Formula, Symmetry, System, Functional, Result
Sr2Cu, I4/mcm, "Ni_Cu defect, 1 of 8 replaced", HSE06, density of states within about 0.4 eV of the Fermi energy 0.657 states/eV per atom
Sc3RhIn3Sn2(10-10) surface, P-62m, film 19.0 angstroms in thickness, PBEsol, calculated band gap 0.00 eV